Relaxed structures from a DFT study of C on Sb's site at the Ga core of the 30° Shockley partial in GaSb (F-43m)

They can include metastable forms and reference structures, such as a clean host or a free molecule. Learned potentials proposed many of the starting structures, and made any amorphous part.

The defect in the dipole's cell (CGa288Sb287), relaxed in r2SCAN:
576
Lattice="23.1983 -21.2788 1.0439 21.9976 21.2788 -0.9209 0 0 17.3492" pbc="T T T"
Sb 13.514 10.192 -0.39
Ga 16.043 11.059 -0.25
Ga 31.076 11.058 -0.311
Sb 18.611 6.64 -0.198
Sb 26.158 6.602 -0.165
Ga 21.125 7.508 -0.163
Ga 28.664 7.481 -0.227
Sb 28.6 10.134 -0.228
Sb 21.092 10.165 -0.178
Ga 23.601 11.039 -0.173
Sb 16.068 13.725 -0.221
Ga 26.099 14.574 -0.167
Sb 23.724 3.082 -0.076
Ga 26.229 3.94 -0.098
Ga 18.685 3.985 -0.125
Sb 23.596 13.698 -0.135
Ga 18.592 14.597 -0.147
Sb 26.122 17.235 -0.086
Sb 18.654 17.257 -0.055
Ga 21.177 18.152 -0.029
Ga 23.831 0.43 0.053
Ga 16.463 0.453 0.06
Sb 14.019 -0.48 0.151
Ga 14.037 -3.145 0.306
Ga 29.121 -2.993 0.257
Sb 31.691 -7.487 0.432
Sb 34.22 -3.848 0.432
Ga 11.609 -6.832 0.503
Ga 34.205 -6.537 0.536
Sb 11.628 -4.217 0.51
Sb 9.079 -7.588 0.641
Ga 6.608 -3.133 0.772
Ga 36.765 -3.021 0.93
Sb 6.648 -0.453 0.934
Ga 4.211 0.48 1.047
Sb 44.589 -0.458 1.183
Ga 42.11 0.445 1.249
Sb 4.56 3.123 1.304
Sb 36.901 -0.379 1.414
Ga 7.118 3.994 1.374
Ga 30.241 3.775 1.507
Sb 7.177 6.657 1.478
Ga 37.217 4.041 1.578
Sb 37.33 6.677 1.661
Ga 9.715 7.509 1.691
Sb 12.362 3.049 1.832
Sb 34.714 3.201 1.765
Ga 32.348 7.548 1.774
Sb 32.34 10.187 1.825
Ga 12.254 11.111 1.753
Sb 29.937 6.484 1.862
Sb 14.812 6.643 1.863
Sb 17.313 10.18 1.933
Ga 27.354 11.016 1.948
Sb 10.366 -0.674 2.006
Sb 32.453 -0.329 2.015
Sb 27.625 3.102 1.994
Ga 14.871 3.981 1.95
Sb 22.387 6.622 2.013
Ga 17.334 7.519 1.956
Ga 24.895 7.49 1.992
Sb 24.851 10.147 1.99
Ga 19.831 11.052 1.988
Sb 19.841 13.712 2.026
Sb 27.337 13.672 1.984
Ga 22.353 14.592 2.044
Ga 27.628 0.458 2.147
Sb 19.955 3.093 2.07
Ga 22.463 3.966 2.079
Sb 22.401 17.251 2.134
Ga 24.909 18.145 2.111
Sb 25.141 -0.443 2.209
Ga 20.1 0.443 2.243
Ga 22.75 -17.265 2.348
Sb 17.611 -0.448 2.29
Ga 12.735 0.44 2.264
Sb 20.244 -18.167 2.383
Sb 22.827 -14.608 2.432
Ga 25.339 -13.718 2.441
Ga 22.831 -6.635 2.439
Sb 22.779 -3.98 2.368
Ga 17.754 -3.103 2.396
Ga 25.283 -3.092 2.371
Ga 17.825 -13.719 2.494
Sb 17.842 -11.068 2.522
Sb 25.369 -11.058 2.473
Ga 20.341 -10.179 2.473
Ga 27.884 -10.17 2.518
Sb 20.328 -7.524 2.456
Sb 27.883 -7.508 2.491
Ga 15.311 -6.668 2.537
Sb 15.273 -4.011 2.483
Sb 30.356 -3.945 2.47
Ga 32.837 -2.955 2.486
Ga 30.397 -6.61 2.571
Ga 10.337 -3.265 2.616
Sb 32.94 -11.088 2.684
Ga 12.843 -10.237 2.659
Sb 12.834 -7.591 2.693
Sb 35.472 -7.486 2.738
Ga 34.756 0.713 2.674
Ga 7.827 -6.72 2.826
Sb 7.841 -4.075 2.887
Ga 38.007 -6.646 2.98
Ga 8.109 0.454 2.994
Sb 38.057 -3.984 3.073
Ga 40.604 -3.124 3.165
Sb 3.047 -0.462 3.22
Ga 0.572 0.453 3.287
Sb 40.87 -0.467 3.401
Ga 38.397 0.396 3.504
Sb 8.429 3.072 3.53
Sb 38.468 3.088 3.704
Ga 36.092 7.547 3.849
Ga 11 3.89 3.924
Sb 10.994 6.582 3.894
Sb 31.189 3.083 4.005
Ga 33.609 4.145 3.976
Sb 33.577 6.759 3.965
Ga 28.686 7.418 4.048
Ga 13.516 7.509 4.006
Sb 13.515 10.19 3.951
Ga 31.097 11.038 4.016
Sb 18.606 6.632 4.141
Sb 28.623 10.095 4.078
Ga 16.041 11.065 4.09
Sb 16.057 13.733 4.123
Sb 16.158 3.096 4.164
Sb 23.784 3.091 4.23
Ga 18.678 3.975 4.218
Ga 26.308 3.958 4.168
Sb 26.165 6.609 4.154
Ga 21.122 7.505 4.173
Sb 21.092 10.164 4.158
Ga 23.603 11.039 4.162
Sb 23.607 13.7 4.2
Ga 18.582 14.597 4.198
Ga 26.114 14.581 4.17
Sb 26.158 17.245 4.249
Ga 31.303 0.421 4.274
Sb 18.635 17.257 4.296
Ga 21.155 18.15 4.316
Sb 21.402 -0.443 4.396
Sb 28.821 -0.438 4.373
Ga 16.295 0.448 4.43
Ga 23.892 0.44 4.369
Sb 23.987 -18.16 4.51
Ga 26.511 -17.258 4.524
Ga 21.517 -3.097 4.527
Sb 13.793 -0.476 4.545
Ga 18.965 -17.276 4.554
Sb 19.067 -14.618 4.644
Sb 26.59 -14.6 4.614
Ga 21.569 -13.727 4.607
Sb 21.592 -11.067 4.64
Ga 24.099 -10.18 4.637
Sb 24.088 -7.523 4.618
Ga 19.076 -6.643 4.627
Ga 26.599 -6.64 4.645
Sb 19.024 -3.988 4.561
Sb 26.547 -3.986 4.565
Ga 14.01 -3.128 4.646
Ga 29.052 -3.077 4.604
Ga 29.115 -13.715 4.679
Sb 29.155 -11.049 4.701
Ga 16.598 -10.187 4.703
Sb 16.583 -7.535 4.692
Sb 34.232 -3.836 4.742
Sb 14.115 -11.096 4.796
Ga 31.681 -10.162 4.823
Sb 31.697 -7.483 4.765
Ga 11.547 -6.663 4.846
Ga 34.213 -6.528 4.858
Sb 11.523 -3.989 4.861
Sb 9.073 -7.589 4.976
Ga 6.669 -3.146 5.104
Ga 36.803 -3.073 5.247
Sb 6.913 -0.477 5.212
Ga 34.884 0.694 5.179
Ga 4.411 0.451 5.34
Sb 44.5 -0.458 5.554
Ga 42.018 0.448 5.635
Sb 4.584 3.112 5.632
Sb 37.174 -0.46 5.697
Ga 7.13 3.985 5.693
Sb 7.186 6.651 5.803
Ga 37.318 4.054 5.917
Sb 37.353 6.692 5.995
Ga 9.72 7.51 6.021
Sb 34.852 3.191 6.078
Ga 12.251 11.117 6.087
Sb 12.327 3.031 6.191
Ga 29.965 3.958 6.229
Sb 14.801 6.629 6.209
Ga 32.363 7.561 6.174
Sb 32.342 10.199 6.184
Ga 14.856 3.96 6.3
Sb 22.396 6.62 6.344
Sb 29.895 6.613 6.263
Ga 17.328 7.509 6.295
Ga 24.903 7.486 6.327
Sb 24.856 10.141 6.322
Sb 17.31 10.172 6.27
Ga 19.832 11.043 6.326
Ga 27.367 10.985 6.265
Sb 27.338 13.647 6.317
Sb 32.733 -0.376 6.405
Sb 19.983 3.096 6.395
Sb 27.478 3.082 6.394
Ga 22.498 3.966 6.394
Sb 19.845 13.705 6.361
Ga 22.358 14.588 6.377
Ga 24.919 18.147 6.437
Ga 20.133 0.445 6.539
Ga 27.589 0.429 6.537
Sb 22.409 17.249 6.461
Sb 25.106 -0.455 6.574
Sb 17.65 -0.449 6.56
Sb 20.212 -18.163 6.713
Ga 22.727 -17.266 6.683
Sb 22.769 -3.985 6.713
Ga 17.761 -3.104 6.719
Ga 25.272 -3.105 6.714
Sb 22.816 -14.609 6.77
Ga 17.843 -13.709 6.829
Ga 25.328 -13.715 6.78
Sb 25.364 -11.056 6.81
Ga 20.347 -10.176 6.815
Sb 20.326 -7.522 6.801
Sb 27.885 -7.511 6.828
Ga 22.827 -6.64 6.782
Sb 15.279 -4.011 6.802
Sb 30.375 -3.949 6.802
Ga 32.89 -3.004 6.848
Ga 12.57 0.424 6.765
Sb 17.85 -11.058 6.864
Ga 27.882 -10.172 6.858
Ga 15.321 -6.666 6.863
Ga 30.403 -6.612 6.906
Sb 32.939 -11.087 7.019
Ga 12.849 -10.231 6.964
Sb 12.84 -7.588 6.959
Sb 35.463 -7.479 7.075
Ga 10.308 -3.263 7.14
Ga 7.823 -6.736 7.169
Ga 37.996 -6.643 7.333
Sb 7.819 -4.093 7.26
Sb 38.037 -3.98 7.44
Ga 40.58 -3.115 7.517
Sb 3.1 -0.457 7.483
Ga 7.938 0.48 7.5
Ga 0.622 0.454 7.565
Sb 10.29 -0.669 7.752
Sb 40.758 -0.451 7.801
Sb 8.391 3.095 7.885
Ga 38.267 0.481 7.951
Sb 38.492 3.141 8.088
Sb 10.983 6.592 8.235
Ga 36.104 7.558 8.186
Ga 10.977 3.904 8.272
Ga 33.634 4.002 8.305
Sb 33.622 6.659 8.309
Ga 13.508 7.519 8.345
Sb 13.51 10.201 8.29
Ga 28.645 7.475 8.45
Sb 28.605 10.13 8.445
Ga 16.042 11.06 8.426
Ga 31.084 11.052 8.363
Sb 16.194 3.095 8.499
Sb 31.167 3.12 8.481
Sb 18.619 6.639 8.478
Sb 26.145 6.613 8.509
Ga 21.136 7.503 8.511
Sb 21.099 10.161 8.497
Ga 23.61 11.032 8.501
Sb 16.064 13.725 8.457
Sb 23.6 13.692 8.539
Ga 18.59 14.597 8.529
Ga 26.108 14.554 8.507
Ga 31.408 0.482 8.554
Sb 23.733 3.082 8.597
Ga 18.709 3.984 8.551
Ga 26.231 3.962 8.568
Sb 26.126 17.221 8.588
Sb 18.651 17.257 8.622
Ga 21.175 18.152 8.647
Sb 21.349 -0.447 8.748
Sb 28.914 -0.443 8.687
Ga 23.843 0.429 8.726
Ga 16.467 0.454 8.735
Sb 23.985 -18.16 8.837
Ga 26.511 -17.262 8.849
Sb 14.022 -0.478 8.826
Ga 18.998 -17.27 8.915
Sb 26.591 -14.604 8.942
Ga 21.569 -13.724 8.95
Sb 19.005 -3.985 8.903
Sb 26.556 -3.982 8.901
Ga 21.5 -3.1 8.868
Ga 29.068 -3.09 8.936
Sb 19.068 -14.612 8.989
Ga 29.12 -13.73 9.01
Sb 21.598 -11.065 8.98
Sb 29.153 -11.062 9.038
Ga 16.59 -10.188 9.042
Ga 24.104 -10.178 8.978
Sb 16.567 -7.534 9.034
Sb 24.095 -7.521 8.956
Ga 19.061 -6.641 8.968
Ga 26.606 -6.638 8.981
Ga 14.04 -3.143 8.981
Sb 14.094 -11.07 9.136
Sb 31.687 -7.493 9.108
Sb 34.219 -3.866 9.11
Ga 31.676 -10.17 9.161
Ga 11.612 -6.832 9.177
Ga 34.205 -6.549 9.211
Sb 11.63 -4.216 9.184
Sb 9.082 -7.592 9.315
Ga 6.609 -3.137 9.446
Ga 36.765 -3.032 9.605
Sb 6.647 -0.455 9.608
Ga 4.211 0.481 9.722
Sb 44.586 -0.458 9.859
Ga 42.107 0.446 9.928
Sb 4.557 3.124 9.977
Ga 7.116 3.995 10.047
Sb 36.923 -0.389 10.089
Sb 7.175 6.658 10.153
Ga 37.296 4.051 10.301
Sb 37.345 6.69 10.342
Ga 9.713 7.512 10.366
Ga 12.249 11.123 10.434
Sb 12.366 3.05 10.504
Sb 34.813 3.221 10.515
Sb 14.815 6.644 10.536
Ga 32.371 7.549 10.488
Sb 32.344 10.19 10.507
Ga 14.876 3.982 10.621
Sb 29.9 6.613 10.622
Ga 17.337 7.519 10.63
Sb 17.315 10.18 10.607
Ga 27.366 10.991 10.642
Sb 10.367 -0.676 10.68
Ga 29.973 3.96 10.746
Sb 22.394 6.619 10.695
Ga 24.901 7.488 10.688
Sb 24.856 10.143 10.672
Ga 19.834 11.05 10.661
Sb 19.842 13.71 10.7
Sb 27.344 13.654 10.665
Ga 22.355 14.589 10.717
Sb 32.509 -0.421 10.813
Sb 19.98 3.096 10.753
Sb 27.485 3.08 10.751
Ga 22.498 3.965 10.776
Sb 22.402 17.249 10.807
Ga 24.911 18.141 10.781
Sb 25.14 -0.452 10.888
Ga 12.735 0.44 10.938
Ga 20.107 0.445 10.919
Ga 27.638 0.427 10.851
Ga 22.74 -17.268 11.028
Sb 22.773 -3.984 11.046
Ga 25.277 -3.103 11.05
Sb 17.616 -0.445 10.964
Sb 20.232 -18.166 11.069
Sb 22.822 -14.611 11.109
Ga 25.334 -13.723 11.117
Sb 25.364 -11.064 11.15
Sb 20.328 -7.522 11.133
Ga 22.83 -6.638 11.116
Ga 17.758 -3.1 11.073
Ga 17.837 -13.711 11.174
Sb 17.849 -11.06 11.2
Ga 20.347 -10.176 11.151
Ga 27.879 -10.18 11.195
Sb 27.875 -7.521 11.168
Ga 15.315 -6.663 11.214
Sb 15.276 -4.006 11.159
Sb 30.35 -3.968 11.152
Ga 32.856 -3.031 11.207
Ga 12.849 -10.228 11.34
Ga 30.389 -6.626 11.25
Ga 10.338 -3.267 11.291
Sb 32.937 -11.085 11.361
Sb 12.836 -7.584 11.371
Sb 35.463 -7.47 11.429
Ga 34.8 0.711 11.353
Ga 7.83 -6.725 11.502
Sb 7.842 -4.079 11.56
Ga 38.003 -6.644 11.659
Ga 8.109 0.454 11.667
Sb 38.052 -3.982 11.754
Ga 40.601 -3.123 11.843
Sb 3.047 -0.465 11.893
Ga 0.573 0.453 11.963
Sb 40.871 -0.467 12.082
Ga 38.398 0.397 12.194
Sb 8.43 3.072 12.201
Sb 38.479 3.086 12.441
Ga 36.093 7.546 12.531
Ga 11.001 3.891 12.595
Sb 10.994 6.583 12.567
Sb 13.515 10.192 12.625
Ga 33.617 4.143 12.697
Sb 33.578 6.758 12.678
Ga 13.516 7.511 12.678
Ga 31.097 11.037 12.703
Sb 16.16 3.095 12.835
Sb 18.607 6.632 12.816
Ga 28.684 7.426 12.845
Sb 28.622 10.101 12.807
Sb 21.093 10.163 12.833
Ga 23.603 11.039 12.841
Ga 16.041 11.066 12.764
Sb 16.057 13.734 12.798
Ga 26.114 14.581 12.842
Ga 18.679 3.974 12.891
Sb 26.165 6.609 12.86
Ga 21.123 7.504 12.852
Sb 23.608 13.7 12.874
Ga 18.583 14.597 12.871
Sb 26.159 17.245 12.92
Ga 31.291 0.438 13.004
Sb 23.789 3.091 12.962
Sb 31.196 3.106 12.975
Ga 26.312 3.959 12.965
Sb 18.636 17.257 12.97
Ga 21.156 18.149 12.989
Sb 21.403 -0.444 13.073
Sb 28.816 -0.438 13.082
Ga 16.296 0.448 13.103
Ga 23.892 0.439 13.052
Sb 23.989 -18.161 13.186
Ga 26.512 -17.257 13.199
Sb 19.023 -3.989 13.239
Sb 26.547 -3.986 13.243
Ga 21.517 -3.098 13.207
Sb 13.793 -0.475 13.22
Ga 18.972 -17.277 13.26
Sb 19.068 -14.619 13.327
Sb 26.59 -14.599 13.29
Ga 21.569 -13.726 13.286
Sb 21.593 -11.067 13.318
Ga 24.1 -10.18 13.315
Sb 24.088 -7.523 13.296
Ga 19.076 -6.644 13.304
Ga 26.599 -6.64 13.322
Ga 14.009 -3.127 13.322
Ga 29.053 -3.079 13.283
Ga 29.115 -13.714 13.356
Sb 29.154 -11.048 13.379
Ga 16.599 -10.187 13.38
Sb 16.583 -7.535 13.369
Sb 31.694 -7.481 13.447
Sb 14.115 -11.096 13.476
Ga 31.68 -10.161 13.502
Ga 11.547 -6.662 13.526
Sb 11.523 -3.988 13.537
Sb 34.216 -3.811 13.473
Ga 34.203 -6.51 13.559
Sb 9.073 -7.589 13.654
Ga 6.67 -3.147 13.776
Ga 36.8 -3.058 13.925
Sb 6.915 -0.478 13.885
Ga 34.859 0.741 13.864
Ga 4.414 0.452 14.011
Sb 44.503 -0.459 14.229
Ga 42.021 0.448 14.314
Sb 4.589 3.112 14.305
Sb 37.145 -0.443 14.376
Ga 7.133 3.985 14.366
Sb 7.189 6.651 14.478
Ga 37.24 4.042 14.637
Sb 37.339 6.678 14.678
Ga 9.722 7.51 14.696
Ga 12.252 11.117 14.764
Sb 12.324 3.031 14.862
Sb 34.748 3.198 14.864
Sb 14.8 6.626 14.879
Ga 32.338 7.554 14.888
Sb 17.31 10.172 14.942
Sb 32.338 10.192 14.867
Ga 14.852 3.958 14.968
Sb 29.927 6.49 15.017
Sb 22.39 6.622 15.026
Ga 17.325 7.509 14.967
Ga 24.898 7.489 15.025
Sb 24.85 10.145 15.005
Ga 19.83 11.045 14.998
Ga 27.353 11.012 14.963
Sb 19.845 13.706 15.033
Sb 27.331 13.667 15
Ga 22.358 14.59 15.05
Sb 19.963 3.094 15.077
Ga 22.47 3.967 15.091
Sb 22.411 17.25 15.134
Ga 24.919 18.15 15.107
Sb 17.646 -0.453 15.235
Sb 32.707 -0.238 15.173
Ga 20.128 0.443 15.214
Ga 27.575 0.449 15.246
Sb 27.604 3.095 15.156
Sb 25.101 -0.452 15.254
Sb 20.231 -18.165 15.403
Ga 22.741 -17.263 15.364
Sb 22.821 -14.606 15.448
Sb 22.773 -3.984 15.391
Ga 17.757 -3.108 15.396
Ga 25.276 -3.098 15.394
Ga 12.569 0.424 15.439
Ga 17.832 -13.717 15.509
Ga 25.332 -13.709 15.457
Sb 17.844 -11.066 15.542
Sb 25.369 -11.05 15.487
Ga 20.343 -10.179 15.493
Ga 27.886 -10.161 15.536
Sb 20.325 -7.524 15.478
Sb 27.891 -7.497 15.506
Ga 15.317 -6.672 15.54
Ga 22.828 -6.638 15.46
Sb 15.276 -4.015 15.479
Sb 30.385 -3.924 15.482
Ga 30.218 3.781 15.456
Ga 12.843 -10.24 15.644
Sb 12.837 -7.596 15.637
Ga 30.409 -6.593 15.586
Ga 32.868 -2.901 15.567
Sb 32.941 -11.087 15.695
Sb 35.465 -7.478 15.756
Ga 7.821 -6.731 15.845
Ga 10.307 -3.261 15.815
Sb 7.818 -4.089 15.934
Ga 37.998 -6.638 16.007
Sb 38.036 -3.973 16.114
Ga 40.581 -3.114 16.191
Sb 3.103 -0.455 16.155
Ga 0.626 0.455 16.239
Ga 7.938 0.48 16.174
Sb 10.29 -0.667 16.427
Sb 40.754 -0.451 16.475
Ga 38.26 0.478 16.627
Sb 8.391 3.094 16.56
Sb 38.489 3.137 16.762
Ga 10.978 3.902 16.947
Sb 10.984 6.59 16.909
Ga 36.036 7.48 16.862
Ga 33.126 3.819 17.046
Sb 33.55 6.528 16.988
Ga 13.509 7.512 17.017
C 31.205 3.117 17.145
Ga 31.343 1.06 17.178
Sb 16.178 3.092 17.172
Sb 21.339 -0.452 17.423
Sb 28.993 -0.32 17.358
Sb 23.999 -18.16 17.514
Ga 26.522 -17.261 17.524
Ga 21.494 -3.106 17.543
Ga 18.996 -17.267 17.59
Sb 26.597 -14.602 17.617
Ga 21.574 -13.717 17.624
Sb 24.114 -7.498 17.631
Ga 19.049 -6.656 17.643
Sb 18.999 -3.996 17.577
Sb 26.599 -3.925 17.576
Sb 19.071 -14.609 17.664
Ga 29.123 -13.727 17.685
Sb 21.606 -11.056 17.654
Sb 29.157 -11.058 17.712
Ga 16.559 -10.221 17.717
Ga 24.114 -10.16 17.653
Sb 16.553 -7.558 17.708
Ga 26.629 -6.594 17.656
Sb 14.062 -11.127 17.81
Ga 31.68 -10.166 17.836
